First-principles data

Sr2PtGe2 in C2/m
functional: DFT (r2SCAN)
field gradient Vzz (Pt): 14.0 ×10²¹ V/m²
field gradient's asymmetry (Pt): 0.02

BaSr4Ni in C2/c
functional: DFT (r2SCAN)
field gradient Vzz (Ba): -1.69 ×10²¹ V/m²
field gradient's asymmetry (Ba): 0.94
quadrupole coupling size (Ba): 9.67 MHz
highest NQR line (Ba): 5.50 MHz
field gradient Vzz (Ni): 0.90 ×10²¹ V/m²
field gradient's asymmetry (Ni): 0.19

Ni5AuZn6 in Cmmm
functional: DFT (r2SCAN)
field gradient Vzz (Au): 15.0 ×10²¹ V/m²
field gradient's asymmetry (Au): 0.09
quadrupole coupling size (Au): 199 MHz
highest NQR line (Au): 99.5 MHz

RuRh7Pt4 in P-3m1
functional: DFT (r2SCAN)
field gradient Vzz (Ru): 0.75 ×10²¹ V/m²
quadrupole coupling size (Ru): 8.35 MHz
highest NQR line (Ru): 2.50 MHz

Zr3AuIn2 in P4/mmm
functional: DFT (r2SCAN)
field gradient Vzz (Au): -18.1 ×10²¹ V/m²
field gradient's asymmetry (Au): 0.00
quadrupole coupling size (Au): 240 MHz
highest NQR line (Au): 120 MHz

Ni4RhPt4 in I4/mmm
functional: DFT (r2SCAN)
field gradient Vzz (Pt): 2.24 ×10²¹ V/m²
field gradient's asymmetry (Pt): 0.04

MgNiIr2B in P4/mmm
functional: DFT (r2SCAN)
field gradient Vzz (Ir): 22.6 ×10²¹ V/m²
field gradient's asymmetry (Ir): 0.94
quadrupole coupling size (Ir): 445 MHz
highest NQR line (Ir): 254 MHz

Sr2ZrIrO6 in P2_1/c
functional: DFT (r2SCAN)
field gradient Vzz (Ir): -1.77 ×10²¹ V/m²
field gradient's asymmetry (Ir): 0.93
quadrupole coupling size (Ir): 35.0 MHz
highest NQR line (Ir): 19.8 MHz